Computed values

OH-terminated α-cristobalite SiO2(101) with 4.9 single Si-OH groups per nm², band of the rock of CH3 bonded to Si (mixed with the antisymmetric Si-C stretch of CH3 bonded to Si; the 2nd highest in wavenumber of 3 such; 2 modes per cell) at the reacting site before the step O-SiMe3* + Si2Cl6 → O-Si(SiCl3)Cl2* + SiMe3Cl (earlier: SiMe3(NMe2) binds at O-H and loses NMe2 as HNMe2; SiCl3 = trichlorosilyl), 1.6 nm² supercell by rev-vdW-DF2 (remark: such values missed their lab check in r2SCAN+rVV10) → harmonic wavenumber (intensity-weighted mean) 748 cm-1